| Crystal | Space group | System | Theory | Remark | Result |
|---|---|---|---|---|---|
| amorphous Si3N4 with 4.3 NH2 and 4.3 NH per nm² | - | reaction N-H* + HfCp2Cl2 → N-Hf(C5H5)2Cl* + HCl (HfCp2Cl2 = dichlorobis(cyclopentadienyl)hafnium) at a full inhibitor layer of acetylacetone (enol) (bound by Hacac + NH2* → C5H7O2* + NH3; 3.4 per nm²), less one molecule per cell,, 1.16 nm² cell | ωB97M-V//r²SCAN+rVV10 | not checked against measurements; its edge-sharing tetrahedra may be unusually reactive; one patch of a glass that a learned potential made; the slab has a lower form | reaction energy (from the separated reactants to the separated products) 1.93 eV |
| the gas-phase dissociative ionization e⁻ + CuMe → Cu + CH3⁺ + 2 e⁻ | - | - | CCSD(T)//ωB97X-D3(BJ) | not checked against measurements | thermochemical threshold energy at 0 K 12.30 eV |
| COH* → OH* + C* on the Ni-terminated δ-Ni$_{2}$Si(100) surface (b < a < c) | - | - | rev-vdW-DF2 | - | C-O distance in the transition state (breaking bond) 2.15 Å; magnitude of the transition state's imaginary frequency (rigid slab) 180 cm-1; net Bader charge on the adsorbate in the transition state -1.32 e; zero-point correction to the forward barrier -0.05 eV |
| bare Ru(0001) | - | (cyclopentadienyl)tris(dimethylamido)hafnium adsorbed on a full inhibitor layer of isopropanol (bound by iPrOH → C3H7O* + ½ H2; 3.8 per nm²), 1.57 nm² cell | transition-state theory on r²SCAN+rVV10 | not checked against measurements; with estimated vibrations | log10 of the rate constant of molecular desorption in s⁻¹ (150 °C) 12.5 |
| a-InGaZnO$_{4}$ (low density, 5.53 g/cc) | - | Zn atom (bonded to 5 O; 3.20 Å from the defect) at interstitial H (charge -1; as a hydroxyl; nearest metals In at 2.5 Å, In at 2.7 Å, Ga at 2.9 Å, In at 3.0 Å and Ga at 3.0 Å) | LAK on r²SCAN geometries | such values missed their lab check; a learned potential made the glass; it may ionize in a larger cell; metals trap two of the electrons, and in HSE06 such forms are almost never as stable as charge +1 | quadrupole coupling C_Q of ⁶⁷Zn 16.5 MHz |
| amorphous In-Ga-Zn oxide (In:Ga:Zn = 1:3:2) | - | O atom (of a hydroxyl; neighbours Ga at 2.01 Å (which has 5 O), Zn at 2.14 Å (4 O), In at 2.33 Å (6 O); H at 0.985 Å; 0.98 Å from the defect) at interstitial H (charge +1; as a hydroxyl; nearest metals Ga at 2.5 Å, Zn at 2.7 Å, In at 2.8 Å, Ga at 3.4 Å and Ga at 3.4 Å) | LAK on r²SCAN geometries | such values missed their lab check; a learned potential made the glass | quadrupole coupling C_Q of ¹⁷O -5.26 MHz; field-gradient asymmetry η 0.28 |
| vacuum-separated HfO$_{2}$ (011) slab containing 8 cation layers and constructed from the monoclinic structure (space group P21/c) | - | clean surface, 2×1 supercell | r²SCAN on r²SCAN+rVV10 geometries | not checked against measurements | surface energy (mean of both faces) 1.75 J/m²; energy relative to the bulk monoclinic (P21/c) phase 509.2 meV per cation; magnitude of the difference between its faces' vacuum levels 0.00 eV |
| an isolated pair of neutral Ca and Br atoms | - | lowest electronic state found, spin-unrestricted | scalar-relativistic r²SCAN | - | expectation value of S² (1.2 Å apart) 0.90; expectation value of S² (1.3 Å apart) 0.76; expectation value of S² (1.4 Å apart) 0.76; expectation value of S² (1.5 Å apart) 0.75; expectation value of S² (1.6 Å apart) 0.75; expectation value of S² (1.8 Å apart) 0.75 |
| rock-salt titanium(III) nitride | Fm$\bar{3}$m | migration of the C interstitial, path: the lowest for long-range travel | RPBE | not checked against measurements | lowest principal value of the saddle's elastic dipole less the ground state's orientation average (positive if it expands the crystal) -13.3 eV; middle principal value of the saddle's elastic dipole less the ground state's orientation average (positive if it expands the crystal) -2.5 eV; highest principal value of the saddle's elastic dipole less the ground state's orientation average (positive if it expands the crystal) 8.5 eV |
| gas-phase reaction Al(CH2CHCH2)(CH3)2 → AlH(CH3)2 + CH2CCH2 | - | - | optB88-vdW//PBE0-D3(BJ) | the same calculation in ωB97M-V missed its lab check on main-group barriers; a bond opens before this saddle, over an unknown barrier | activation enthalpy at 298 K (one step) 159.9 kJ/mol |
| the reaction Al(Me-amd)(CH3)* → Al(Me-amd)* + CH3* on Al/Rh-terminated RhAl(110) | - | Me-amd: N,N'-dimethylacetamidinate | RPBE//rev-vdW-DF2 | - | activation barrier from the adsorbed reactant 0.51 eV |
| model 3 of the SiO$_{2}$/Si(001) interface | - | Si dangling bond (backed by three Si, a centre of the Pb family) near the interface, 0.9 Å into the Si from interface 1, total charge 0, reaction: Si• + H2 → Si-H + H | r2SCAN meta-GGA | one path at one site in one model; the released atom ends up bonded, not free; the same calculation in HSE06 missed its lab check | forward barrier 1.14 eV; reverse barrier 0.67 eV; reaction energy (final less initial state) 0.48 eV |
| gaseous GaH2(NHMe) | - | name: dihydrido(methylamido)gallium | ωB97M-V without VV10//ωB97X-D3(BJ) | - | dipole moment 0.83 D |
| Cl transfer from adsorbed CH$_{3}$Cl to the Ni/Si-terminated NiSi(010) surface (unit cell with b < a < c) to give CH$_{3}$* and Cl* | - | - | r²SCAN+rVV10//rev-vdW-DF2 | not checked against measurements | reaction energy (each species adsorbed separately) -2.36 eV |
| adsorbate-free Si(100) with buckled Si-Si dimers in a p(2×2) arrangement | - | Cl atom (bonded to Si of the surface) of reacted SiCl2 (split into ClSi (on Si) and Cl (on Si)), surface coverage 0.85 nm⁻² | PBEsol ΔSCF on r²SCAN+rVV10 geometries | its lab check passed, but had no case like this; other products may be lower | core-level Cl 2p3/2 binding energy (from the vacuum level of the adsorbate-free surface, calibrated to one measured line) 203.96 eV |
| gas-phase dissociation HfF4(PH3)⁻ → HfF3(PH3)⁻ (as loosely held pieces) + F | - | - | ωB97M-V//ωB97X-D3(BJ) | not checked against measurements | dissociation energy at 0 K 6.13 eV |